Simulation summary

## K2MgH4 (I4/mmm), hydrogen-site oxygen (2-fold site), 12.5% O doping, +3.6% biaxial strain in the (001) plane
PBE results
M_tot per cell: 1 μ_B
highest spin moment of any atom: 0.181 μ_B

## Mg2ZnO3 (P-3m1), (10-10) surface, 5.2 Å film
HSE06@PBE results
ionisation energy: 6.9 eV